Computed values

Formula	Space group	Case	Functional	Result
(010)-oriented ZnVSF5 surface	P-1, No. 2	top layer 2 F (out of 3 F), then V	r2SCAN meta-GGA	E_vac − EF 6.28 eV
Sr3Sc2O6	I4/mmm, No. 139	-	r2SCAN meta-GGA	calculated direct gap Eg^dir 3.03 eV